DFT results

Crystal & Symmetry & Case & Functional & Remark & Substitutional energy [eV] \\
\hline
Ga13Ge2 & R-3m & chlorine substitutional on gallium (Cl(Ga)) (next to 2 Ge), 1 out of 26 & r2SCAN & - & -1.16 \\
Ge3Si3N8 & Cc & antimony substitutional on germanium (Sb(Ge)) (site 2 of 3), 1 out of 6 & SevenNet-0 (machine-learned potential) & - & 2.47 \\
MoTi2CN2 & P-6m2 & oxygen substitutional on nitrogen (O(N)), 1 out of 8 & PBE & doubtful: it includes the strain energy of another functional's geometry & -1.23 \\
BiSb3Se2Te4 & Cm & I substituting for Te (site 1 of 4), 1 in 12 & PBE+D3(BJ) & doubtful & -0.16 \\
ZrSSe & Imma & tellurium substitutional on selenium (Te(Se)), 1 out of 8 & optB88-vdW & doubtful: it includes the strain energy of another functional's geometry & 0.82 \\
CuAgS & Cmcm & cadmium substitutional on copper (Cd(Cu)), 1 out of 8 & LAK & doubtful: it includes the strain energy of another functional's geometry & 0.90 \\
rock-salt CaTe & Fm-3m & Br substituting for Te, 1 in 16 & PBE & - & 0.29 \\
L21 MnCo2Si & - & indium substitutional on silicon (In(Si)), 1 out of 8 & PBEsol & - & 2.24 \\
Ge & P-3m1 & Al substituting for Ge, 1 in 36 & LDA & doubtful: it includes the strain energy of another functional's geometry & 0.07 \\
Mo3WTaP5 & P3m1 & arsenic substitutional on phosphorus (As(P)) (site 4 of 5), 1 out of 20 & LAK & doubtful: it includes the strain energy of another functional's geometry & 0.94 \\
Al3Ga2In3N8 & P3m1 & cadmium substitutional on gallium (Cd(Ga)) (site 2 of 2), 1 out of 6 & optB86b-vdW & doubtful: it includes the strain energy of another functional's geometry & 3.11 \\
Pb6S3SeTe2 & P2/m & antimony substitutional on lead (Sb(Pb)) (next to 4 S and 2 Te), 1 out of 12 & r2SCAN & doubtful: it includes the strain energy of another functional's geometry & 1.72 \\
Ti2HfN3 & P2/m & carbon substitutional on nitrogen (C(N)) (site 4 of 4), 1 out of 12 & r2SCAN+rVV10 & - & 1.62 \\
Hf3C2N & I4/mmm & W substituting for Hf (next to 2 C and 4 N), 1 in 15 & PBEsol & - & 3.27 \\
wurtzite GaN & P63mc & antimony substitutional on gallium (Sb(Ga)), doped at 1 in 18, biaxially strained by +0.75% in the (0001) plane & PET-OMat-S (machine-learned potential) & - & 4.14 \\
Ca6As2Cl3Br3 & P-4m2 & tellurium substitutional on chlorine (Te(Cl)) (site 2 of 2), 1 out of 6 & PBEsol & - & 2.79 \\